compound	space group	system	functional	remark	result
HfW₄Si₃C₈	#156	-	DFT (LDA)	-	density of states N(E) averaged over approximately E_F ± 0.4 eV 0.448 states/eV per atom
Hf2TaCo9	R-3m	-	DFT-r2SCAN	-	density of states N(E) averaged over approximately E_F ± 0.4 eV 1.312 states/eV per atom
Sc₂IrNi₂Pt	#15	-	vdW-DF2	-	density of states N(E) averaged over approximately E_F ± 0.4 eV 0.862 states/eV per atom
ZrMn₆GaSn₅	#187	-	DFT-PBEsol	-	density of states N(E) averaged over approximately E_F ± 0.4 eV 0.626 states/eV per atom; spin polarization P close to the Fermi level 2.02 %; G_VRH 85.93 GPa; polycrystalline Young's modulus (Hill) 212.2 GPa; C11 268.9 GPa; C12 80.41 GPa
YTaN2	P63/mmc	-	SCAN+rVV10	-	density of states N(E) averaged over approximately E_F ± 0.4 eV 0.033 states/eV per atom
LaNiNb2O7I	P4/mmm	-	MS-PBEl	-	density of states N(E) averaged over approximately E_F ± 0.4 eV 0.131 states/eV per atom
Ag2CuAu9	C2/m	-	DFT-r2SCAN	doubtful	density of states N(E) averaged over approximately E_F ± 0.4 eV 0.261 states/eV per atom
Ni2In-type Mn2Sn	P63/mmc	spins alternating (11-20) planes	DFT-PBEsol	-	density of states N(E) averaged over approximately E_F ± 0.4 eV 0.977 states/eV per atom; highest spin magnetic moment among all atomic sites 2.853 μB; energy relative to the FM-initialized state 29.19 meV per Mn atom
CrAg₅	#65	spins up-up-down	DFT-PBEsol	-	density of states N(E) averaged over approximately E_F ± 0.4 eV 0.354 states/eV per atom; spin polarization P close to the Fermi level 3.71 %; highest spin magnetic moment among all atomic sites 3.735 μB; total energy with respect to the solution started from parallel spins -3.087 meV per Cr atom
Ta₈Ru₃Cd	#123	-	DFT-r2SCAN	-	density of states N(E) averaged over approximately E_F ± 0.4 eV 0.793 states/eV per atom
TaSe₂	#14	-	rSCAN	-	density of states N(E) averaged over approximately E_F ± 0.4 eV 0.375 states/eV per atom
Cr₂CdC	#8	spins parallel	DFT-r2SCAN	-	density of states N(E) averaged over approximately E_F ± 0.4 eV 0.633 states/eV per atom; spin polarization P close to the Fermi level 12.72 %